First-principles data

hexagonal intermetallic In7Ag (space group P-6m2, No. 187); HSE06 hybrid DFT; mean atomic volume 25.6 Å^3/atom
(100)-oriented tetragonal uranium nitride chloride surface (space group P4/nmm, No. 129), 3.8 Å thick layer; HISS (remark: doubtful); electron affinity 2.61 eV
Zn6Se5Te (space group Cm), neutral Te-on-Se antisite (site 4 of 5), 36-atom cell, from the pure elements; DFT (PBEsol); defect formation enthalpy ΔH_f 0.59 eV
monoclinic ordered Sn0.5Ge0.5S0.25Te0.75 (space group Pm, No. 6); r2SCAN+rVV10; calculated E_gap 0.60 eV
tetragonal intermetallic PtCu2Al (space group I-4m2, No. 119); r2SCAN meta-GGA; mean density of states in a window of roughly ±0.4 eV centred on E_F 0.328 states/eV per atom
Ta3N5 (space group Cmcm), V substituting for Ta (site 2 of 2), 1 in 18; AM05 (remark: doubtful: it includes the strain energy of another functional's geometry); substitutional energy 1.49 eV
stetindite (cerium(IV) silicate), (100)-oriented surface, 10.5 Å thick layer; HSE06 hybrid DFT; calculated lowest direct band-gap energy E_dir 3.095 eV
(11-20)-oriented trigonal intermetallic Ag4CuIn3 surface (space group P3m1, No. 156), 6.1 Å thick layer; DFT-LDA; mean density of states in a window of roughly ±0.2 eV centred on E_F 0.402 states/eV per atom
In4Ga2AlAs7 (space group R3m); HSE06 hybrid DFT; calculated maximum gap around the Fermi energy 0.528 eV; calculated energy gap between occupied and unoccupied states 0.528 eV
monoclinic thallium lead zirconium sulfide Tl2PbZrS4 (space group C2/c, No. 15), substitutional Br on the S site (1-fold site), Br doping level: 12.5%; r2SCAN meta-GGA; length of lattice vector a 16.22 angstrom; cell length b 8.295 angstrom; unit-cell parameter c 6.749 angstrom; average distance from the dopant site to its nearest neighbor 2.902 angstrom; ΔV/V (per-atom volumes) 3.773 %
monoclinic Ge2SiC (space group Pm, No. 6), neutral Si-site vacancy (next to 2 Ge and 2 Si), 24-atom supercell, referenced to the pure elements; MACE-MPA-0 (machine-learned potential); defect formation enthalpy ΔH_f 0.42 eV
UB2 (space group P6/mmm), (11-20) surface, 10.7 Å film; r2SCAN meta-GGA; mean density of states in a window of roughly ±0.2 eV centred on E_F 1.208 states/eV per atom